## amorphous InGaZnO4, O atom (bonded to 1 In, 1 Ga and 1 Zn; 3.33 Å from the defect) at interstitial H (charge -1; as a hydroxyl; nearest metals Ga at 2.3 Å, Ga at 2.5 Å, Zn at 2.8 Å, In at 2.9 Å and In at 3.0 Å)
DFT-r2SCAN results
remark: not checked against measurements; a learned potential made the glass; it may ionize in a larger cell; metals trap two of the electrons, and in HSE06 such forms are almost never as stable as charge +1; includes a lasting rearrangement of the glass; without the cell's charged background, about 0.2 eV higher per unit of positive charge; with the core hole its sign may differ
O 1s binding energy shift in the initial-state approximation, relative to the O mean in the pristine film: -0.14 eV
ΔE_B(O 1s, initial state) with respect to the same site in the defect-free cell: -0.53 eV

## amorphous GaZnO_x (Ga/Zn = 5/1), O atom (bonded to 3 Ga; 3.94 Å from the defect) at interstitial H (charge +1; as a hydroxyl; nearest metals Zn at 2.4 Å, Ga at 2.6 Å, Ga at 2.6 Å, Zn at 2.8 Å and Zn at 2.8 Å)
DFT-r2SCAN results
remark: not checked against measurements; a learned potential made the glass; without the cell's charged background, about 0.2 eV higher per unit of positive charge; with the core hole its sign may differ
O 1s binding energy shift in the initial-state approximation, relative to the O mean in the pristine film: 0.02 eV
ΔE_B(O 1s, initial state) with respect to the same site in the defect-free cell: 0.03 eV

## a-InGaZnO (In:Ga:Zn = 2:1:1), O atom (bonded to 2 In and 1 Zn; 3.52 Å from the defect) at an O vacancy (charge 0; the missing O was bonded to 3 In and 1 Zn; nearest metals In at 1.8 Å, In at 2.0 Å, Zn at 2.1 Å, In at 2.6 Å and Ga at 3.3 Å)
DFT-r2SCAN results
remark: not checked against measurements; a learned potential made the glass; with the core hole its sign may differ
O 1s binding energy shift in the initial-state approximation, relative to the O mean in the pristine film: -0.44 eV
ΔE_B(O 1s, initial state) with respect to the same site in the defect-free cell: 0.24 eV